Computed values

PET-OMat-S (machine-learned potential) run on tetragonal K2Na2STe in P4mm, no. 99 finished: formation energy = -1.03 eV/atom